DFT (LDA) run on CoNi₂SiGe₅ (space group Imm2) (remark: doubtful: it includes the strain energy of another functional's geometry) finished: ΔH_mix relative to CoNi₂Si₆ (Immm) and CoNi₂Ge₆ (Immm) = 14.53 meV per atom